Simulation summary

According to LAK on r2SCAN geometries, a Ga atom (bonded to 5 O; 3.34 Å from the defect) at an O vacancy holding one H (charge +1; as H on metal; the missing O was bonded to 3 In and 1 Zn; nearest metals In at 2.1 Å, In at 2.3 Å, In at 2.4 Å, Zn at 2.4 Å and Zn at 3.0 Å) in amorphous InGaZnO4 (a-InGaZnO4) (remark: such values missed their lab check; a learned potential made the glass) has a ⁷¹Ga C_Q of -22.0 MHz.